{"formula": "gurimite (Ba₃V₂O₈)", "case": "Zr incorporated on the vanadium sublattice (Zr_V), on 1 of 4 sublattice sites", "xc": "DD-r2SCANH", "calculated gap between filled and empty levels [eV]": 3.084, "net spin moment of the cell [μB]": 1, "largest spin moment on one atom [μB]": 0.426}
{"formula": "Cd₃Zn₃Te₃SSe₂", "sg": "Cm", "xc": "PET-OMat-S (machine-learned potential)", "transverse speed of sound in a polycrystal [km/s]": 1.872, "elastic Debye temperature [K]": 203.2}
{"formula": "Sr₃Mg₂Al₄", "sg": "C2/m", "xc": "SevenNet-0 (machine-learned potential)", "formation energy [eV per atom]": -0.15}
{"formula": "Pt5Cu2Ga", "sg": "Pbam", "case": "(100) surface, 8.1 Å film", "xc": "BEEF-vdW", "remark": "doubtful: it includes the strain energy of another functional's geometry", "surface energy [J/m²]": 1.76}
{"formula": "Ag4Zn2Al", "sg": "Cmmm", "case": "neutral Ag interstitial, 28-atom cell", "xc": "DFT (LDA)", "remark": "doubtful: the cells may differ in a second way, such as a distortion that only some of them made, so their differences needn't come from the stated change", "density of states within about 0.4 eV of the Fermi level [states/eV per atom]": 0.256}
{"formula": "Ir₈SiO₁₅", "sg": "P1", "case": "dopant pair: middle", "xc": "SG4", "density of states within about 0.4 eV of the Fermi level [states/eV per atom]": 0.573}
{"formula": "ordered Ge₀.₇₅Si₀.₂₅(110)", "sg": "I-42d", "case": "4.0 Å slab, dangling bonds saturated with H", "xc": "DFT-r2SCAN", "electron affinity [eV]": 2.70}
{"formula": "Ba₂CaBiO₆", "sg": "R-3", "xc": "DFT-HSE06", "remark": "doubtful: it includes the strain energy of another functional's geometry", "formation energy [eV per atom]": -1.96}